DFT-r2SCAN predicts that germanium-selenium-sulfur glass (22 at.% Ge, 13 at.% Se and 65 at.% S) (remark: a learned potential made the glass) has a static dielectric constant ε0 of 5.69.